The reaction [C4H12NSi]* + Mo(cht)(CO)3 → [C4H12NSi]Mo(cht)(CO)2* + CO (Mo(cht)(CO)3 = tricarbonyl(cycloheptatriene)molybdenum) at a full inhibitor layer of bis(dimethylamino)dimethylsilane (bound by SiMe2(NMe2)2 + H* → SiC4H12N* + C2H7N; 2.1 per nm²) on amorphous SiO2 surface bearing 4.1 OH groups per nm² (lateral cell area 1.45 nm², under 10 Pa of gas) was studied in transition-state theory on optB88-vdW//r2SCAN+rVV10 (remark: not checked against measurements; one patch of a glass that a learned potential made; the reference layer relaxed to a lower form; the slab has a lower form; with estimated vibrations), where its log10 of the rate coefficient for desorption of the gaseous product in s⁻¹ at 250 °C equals 12.9.